1. tetragonal Pb₂ZrGeO₆ (I4mm), Amm2 order with 100% unlike pairs: PBE+D3(BJ) density 8.746 g/cm3, average distance from each atom to its closest neighbor 2.078 angstrom, length of lattice vector a 5.654 angstrom, c-axis length 8.009 angstrom
2. trigonal Ti₃Nb₃Al₂C₄ (P3m1): r2SCAN+SOC electronic density of states near the Fermi level (within about 0.4 eV) 0.310 states/eV per atom
3. orthorhombic InAlAsSb (Pmm2): MACE-MPA-0 (machine-learned potential) K0 52 GPa
4. hexagonal NbPBr (P-6m2), -1.5% biaxial strain in the (0001) plane: PBE+D3(BJ) length of lattice vector a 3.213 angstrom, c-axis length 12.67 angstrom, density 5.974 g/cm3, average distance from each atom to its closest neighbor 2.578 angstrom, minimum first-shell coordination distance d_min of P 2.514 angstrom, longest P–X distance (X = first-shell neighbor) 2.514 angstrom
5. monoclinic Sb₄Ga₃BN₈ (Pm): PBE theoretical electronic band gap 0.6 eV
6. monoclinic GaAlN₂ (Cm): r2SCAN+D3(BJ) mh* (harmonic average over directions) 0.634 m₀
7. orthorhombic Fe₉PtPd₂ (Cmmm), +5.4% shear strain between [100] and [010]: PBEsol electronic density of states near the Fermi level (within about 0.4 eV) 1.114 states/eV per atom, spin polarization near the Fermi level -45.56 %, maximum spin magnetic moment on a single atom 2.668 Bohr magnetons, ΔE vs. the undeformed cell 1.960 meV/atom, shear stress σs 0.781 GPa
8. trigonal MnTiAsP (P3m1): MACE-MPA-0 (machine-learned potential) Hill shear modulus 54.28 GPa, Hill Young's modulus EH 126.2 GPa, stiffness matrix element C11 99.58 GPa, stiffness matrix element C12 15.13 GPa, stiffness matrix element C13 60.89 GPa, stiffness matrix element C33 132.5 GPa
9. InGaSb2 (Cm), Cm order with 56% unlike pairs: LDA formation enthalpy -0.1 eV/atom
10. PbTiO2Se (Pmm2): SevenNet-0 (machine-learned potential) volume 18 A^3/atom
11. orthorhombic Ru₂IrAg (Pmm2), -1% biaxial strain in the (001) plane: PBEsol volume 14 A^3/atom
12. TlI, sheet, +1% biaxial strain in its plane: LDA theoretical lowest direct bandgap 2.439 eV
13. monoclinic Ag₂BrI (C2/m), +1.2% shear strain between [010] and [100]: PBE electron effective mass 0.18 m₀
14. orthorhombic LiH₂N (Pccn): PBE+D3 E − E(I-4) 18.63 meV/atom
15. monoclinic BaBiO3 (C2/m): r²SCAN length of lattice vector a 10.65 angstrom, b-axis length 6.156 angstrom, c-axis length 6.214 angstrom, density 7.880 g/cm3, average distance from each atom to its closest neighbor 2.262 angstrom, β angle of the conventional unit cell 125.3 degrees; vs experiment: a = 4.354 Å (perovskite, pseudo-cubic cell parameter of monoclinic crystal, powder x-ray diffraction, on the paper's own axes); BaBiO3 (orthorhombic): density = 7.88 g/cm³
16. cubic LaAlO₃, +2.25% shear strain between [110] and [001]: PBE average distance from each atom to its closest neighbor 2.062 angstrom, minimum first-shell coordination distance d_min of O 1.909 angstrom, longest O–X distance (X = first-shell neighbor) 1.909 angstrom